First-principles data

compound & case & theory & remark & result \\
\hline
thermal RuAl ALD on RuAl(100) with Al termination (first precursor RuH$_2$(PF$_3$)$_4$, second precursor Al(CH$_3$CH(CH$_2$)CH$_3$)3) & doses: 10 Pa for 2 s then 100 Pa for 10 s, with 5 s purges & a mean-field microkinetic model on RPBE//rev-vdW-DF2 (worse than guessing on published processes) & this model missed its lab check; growth from the precursor alone may be false; no growth of RuAl; that may be false, as this functional puts deposition too far uphill & net Al gain per ALD cycle at a substrate temperature of 100 °C 0.00 atoms/nm²; net Ru gain per ALD cycle at a substrate temperature of 100 °C 0.00 atoms/nm²; net Al gain per ALD cycle at a substrate temperature of 200 °C 0.00 atoms/nm²; net Ru gain per ALD cycle at a substrate temperature of 200 °C 0.00 atoms/nm²; net Al gain per ALD cycle at a substrate temperature of 300 °C 0.00 atoms/nm²; net Ru gain per ALD cycle at a substrate temperature of 300 °C 0.00 atoms/nm² \\
thermal ALD of Al$_3$Ta on Al-terminated Al$_3$Ta(110) using Ta(CH$_3$)$_3$Cl$_2$ followed by AlH$_3$(N(CH$_3$)$_3$) & doses: 10 Pa for 2 s then 100 Pa for 10 s, with 5 s purges & a mean-field microkinetic model on RPBE//rev-vdW-DF2 (worse than guessing on published processes) & this model missed its lab check; growth from the precursor alone may be false; the model has no sink for the precursor's carbon, so any that stays limits growth; some by-products' volatility is assumed; saturation is unsure, as dense layers rebuild the surface; no growth of Al3Ta; that may be false, as this functional puts deposition too far uphill; the co-reactant alone keeps depositing its own metal; not yet steady & net Al gain per ALD cycle at a substrate temperature of 100 °C 0.50 atoms/nm²; net Ta gain per ALD cycle at a substrate temperature of 100 °C 0.00 atoms/nm² \\